According to PET-OMat-S (machine-learned potential), neutral V<sub>Zn</sub> (site 2 of 2) in Hf<sub>5</sub>CuZn<sub>4</sub> in No. 123 (vs. pure elements, 40 atoms/cell) has an E<sub>form</sub> of 1.58 eV.
According to r²SCAN+rVV10, neutral B<sub>i</sub> in SrNi<sub>3</sub>Si<sub>2</sub> in No. 194 (vs. pure elements, 36 atoms/cell) (remark: doubtful) has an E<sub>form</sub> of 1.65 eV.
According to DFT (PBEsol), neutral V<sub>As</sub> (next to 4 Al) in InAl<sub>3</sub>As<sub>4</sub> in No. 24 (vs. pure elements, 32 atoms/cell) has an E<sub>form</sub> of 3.81 eV.
At the MACE-MPA-0 (machine-learned potential) level, neutral Al<sub>i</sub> in BaZnGa<sub>2</sub>Al in No. 119 (vs. pure elements, 25 atoms/cell) shows an E<sub>form</sub> of 1.88 eV.